{"formula": "orthorhombic Ca₂In", "sg": "Pnma", "case": "(001) plane strained biaxially by -1%", "xc": "PBEsol", "density of states within about 0.4 eV of the Fermi energy [states/eV per atom]": 0.789, "total energy per atom referenced to zero strain [meV atom⁻¹]": 1.605, "average in-plane stress (tensile positive) [GPa]": -0.649}
{"formula": "NiAs-type IrSn", "xc": "HSEsol", "density of states within about 0.4 eV of the Fermi energy [states/eV per atom]": 0.306}
{"formula": "tetragonal Fe₃Pt₂Pd", "sg": "P4/mmm", "case": "moments aligned ↑↑↓", "xc": "PBEsol", "density of states within about 0.4 eV of the Fermi energy [states/eV per atom]": 1.271, "spin polarization P close to the Fermi level [%]": -9.34, "maximum local spin moment [Bohr magnetons]": 2.804, "energy relative to the FM-initialized state [meV per Fe atom]": 156.5}
{"formula": "trigonal RbPdAu₃C₆N₆", "sg": "P312", "case": "at the lattice parameters of KPdAu₃C₆N₆", "xc": "vdW-DF2", "remark": "doubtful: the average over energy may be far from the value at the Fermi level itself, and can even change the other way", "density of states within about 0.4 eV of the Fermi energy [states/eV per atom]": 0.330}
{"formula": "tetragonal Sc₆CuAuAl₄", "sg": "I4/mmm", "xc": "HSE06", "density of states within about 0.4 eV of the Fermi energy [states/eV per atom]": 0.425, "VRH shear modulus G [GPa]": 49.60, "Young's modulus E in the Hill approximation [GPa]": 125.0, "elastic stiffness c11 [GPa]": 177.7, "elastic stiffness c12 [GPa]": 18.54, "elastic stiffness c13 [GPa]": 69.46}
{"formula": "cubic CoPt₇", "sg": "Fm3̄m", "case": "ferromagnetic (001) planes stacked antiferromagnetically", "xc": "r2SCAN", "density of states within about 0.4 eV of the Fermi energy [states/eV per atom]": 1.107, "maximum local spin moment [Bohr magnetons]": 2.402}
{"formula": "orthorhombic Al₅Zn", "sg": "Pmma", "xc": "HSE06", "density of states within about 0.4 eV of the Fermi energy [states/eV per atom]": 0.344}
{"formula": "tetragonal FeIr₆Al", "sg": "P4/mmm", "case": "parallel spins", "xc": "vdW-DF-cx", "density of states within about 0.4 eV of the Fermi energy [states/eV per atom]": 0.978, "spin polarization P close to the Fermi level [%]": 14.48, "maximum local spin moment [Bohr magnetons]": 2.313}
{"formula": "GaSb5Te9", "sg": "P3m1", "xc": "LDA", "density of states within about 0.4 eV of the Fermi energy [states/eV per atom]": 0.254}
{"formula": "trigonal NbPt₃S₃Se₅", "sg": "P3m1", "case": "+1.5% [0001] uniaxial strain", "xc": "rVV10", "density of states within about 0.4 eV of the Fermi energy [states/eV per atom]": 0.348, "total energy per atom referenced to zero strain [meV atom⁻¹]": 0.401, "σ_uniaxial (tensile > 0) [GPa]": 0.411}
{"formula": "MnFeCo20Ni2", "sg": "Amm2", "xc": "HSE06", "density of states within about 0.4 eV of the Fermi energy [states/eV per atom]": 0.347, "spin polarization P close to the Fermi level [%]": -43.14, "maximum local spin moment [Bohr magnetons]": 3.602}
{"formula": "HfTa2Pt2S10", "sg": "C2/m", "case": "+1.5% biaxial strain in the (001) plane", "xc": "BEEF-vdW", "density of states within about 0.4 eV of the Fermi energy [states/eV per atom]": 0.314}
{"formula": "monoclinic WV₃O₈", "sg": "P2/m", "case": "+1.2% shear, axes [010] and [001]", "xc": "PBEsol", "density of states within about 0.4 eV of the Fermi energy [states/eV per atom]": 0.483, "spin polarization P close to the Fermi level [%]": 62.87, "maximum local spin moment [Bohr magnetons]": 1.336, "total energy per atom referenced to zero strain [meV atom⁻¹]": 0.572, "stress in shear [GPa]": 1.506}
{"formula": "MgZrCoRh", "sg": "P-42m", "xc": "MS-PBEl", "density of states within about 0.4 eV of the Fermi energy [states/eV per atom]": 0.397}
{"formula": "rhombohedral Sc₃FeS₆", "sg": "R3̄", "case": "ferromagnetic configuration", "xc": "PBEsol", "density of states within about 0.4 eV of the Fermi energy [states/eV per atom]": 0.385, "spin polarization P close to the Fermi level [%]": -86.27, "maximum local spin moment [Bohr magnetons]": 1.101}
{"formula": "orthorhombic MgCo₂AsP", "sg": "Fmm2", "case": "ordered variant in Fmm2", "xc": "HISS", "density of states within about 0.4 eV of the Fermi energy [states/eV per atom]": 0.128, "spin polarization P close to the Fermi level [%]": 61.29, "maximum local spin moment [Bohr magnetons]": 1.555}
{"formula": "cubic MnNi₁₅", "sg": "Pm3̄m", "xc": "r2SCAN", "density of states within about 0.4 eV of the Fermi energy [states/eV per atom]": 1.375, "spin polarization P close to the Fermi level [%]": -69.39, "maximum local spin moment [Bohr magnetons]": 3.681}
{"formula": "hexagonal Hf₄AlC₃", "sg": "P6₃/mmc", "case": "(112̄0) plane strained biaxially by +0.5%", "xc": "PBEsol", "density of states within about 0.4 eV of the Fermi energy [states/eV per atom]": 0.227, "total energy per atom referenced to zero strain [meV atom⁻¹]": 0.712, "average in-plane stress (tensile positive) [GPa]": 1.957}
{"formula": "orthorhombic KUCuS₃", "sg": "Cmcm", "case": "+1.5% [001] uniaxial strain", "xc": "AM05", "density of states within about 0.4 eV of the Fermi energy [states/eV per atom]": 1.024, "spin polarization P close to the Fermi level [%]": 97.69, "maximum local spin moment [Bohr magnetons]": 1.984}
{"formula": "Cu4Ag2Al9", "sg": "C2", "xc": "SCAN+rVV10", "density of states within about 0.4 eV of the Fermi energy [states/eV per atom]": 0.299}
{"formula": "V2TiReS8", "sg": "Pm", "xc": "BEEF-vdW", "density of states within about 0.4 eV of the Fermi energy [states/eV per atom]": 0.516}
{"formula": "PtRuNiSi3", "sg": "Pm", "xc": "PBEsol", "density of states within about 0.4 eV of the Fermi energy [states/eV per atom]": 0.300}
{"formula": "monoclinic Sr₄MgZn₃Ge₄", "sg": "C2/m", "xc": "r2SCAN", "density of states within about 0.4 eV of the Fermi energy [states/eV per atom]": 0.196, "energy difference ΔE with respect to the Imm2 ordered configuration [meV atom⁻¹]": 0.099}
{"formula": "monoclinic Zr₃HfSe₂Te₆", "sg": "P2/m", "case": "(010) plane strained biaxially by +2.4%", "xc": "v2-sregTM", "density of states within about 0.4 eV of the Fermi energy [states/eV per atom]": 0.245}